Computed values

- a shorted capacitor of wurtzite Al0.67Sc0.33N (0001) between Ru-ended RuAl(001) electrodes, 8 cation planes thick, ordered alloy with zigzag chains of the rarer cation, CsCl-type RuAl strained to fit the film, abrupt single-domain model: TASK on r²SCAN+rVV10 geometries (remark: the same calculation in r2SCAN+rVV10 missed its lab check; the electrode is strained by up to 5.5%; includes any change in the interface's bonding) ferroelectric modulation of the electron barrier height (polarisation away from minus towards the electrode) 0.67 eV